Computed values

Within r2SCAN meta-GGA, NbAu3 [Pmmn, no. 59] is found to have a lowest optical phonon at the zone centre (negative if imaginary) of 55.15 cm⁻¹.
Within DFT (PBEsol), Cs2SCl4IBr [I4mm] is found to have a lowest optical phonon at the zone centre (negative if imaginary) of 37.77 cm⁻¹.